{"compound": "Nb(110) on C(110) (diamond structure)", "method": "r²SCAN+rVV10", "remark": "this method failed its lab check", "ideal work of separation (W_sep) [J/m²]": 5.68, "effective work of adhesion min(W_sep, 2γ_metal) [J/m²]": 4.96, "contact angle (CA) [deg]": 0}
{"compound": "rhombohedral PdCoO2(0001)/monoclinic B4C(010) interface", "method": "r²SCAN+rVV10", "shortest film–substrate distance [Å]": 1.40, "interface dipole barrier [eV]": 3.23}